{"compound": "Cd3AsSeCl", "space_group": "Cm", "method": "DFT-r2SCAN", "heavier-carrier mean m* [m_0]": 0.45}
{"compound": "kesterite-type copper zinc silicon selenide", "method": "DFT-r2SCAN", "heavier-carrier mean m* [m_0]": 0.89}
{"compound": "rubidium niobium sulfide RbNbS3", "space_group": "Cmc21, #36", "method": "r2SCAN+rVV10", "heavier-carrier mean m* [m_0]": 1.58}
{"compound": "barium tin sulfide BaSn3S4", "space_group": "R3m, #160", "method": "r2SCAN+rVV10", "heavier-carrier mean m* [m_0]": 0.45}